First-principles data

Task: estimate the LAK on r2SCAN geometries result for an O atom (bonded to 1 In, 1 Ga and 1 Zn at 1.82 to 2.08 Å) in amorphous InGaZnO4 cooled from the melt at 3 K/ps (defect-free, quenched sample 8) (remark: such values missed their lab check; a learned potential made the glass).
Answer: quadrupole coupling C_Q of ¹⁷O 5.20 MHz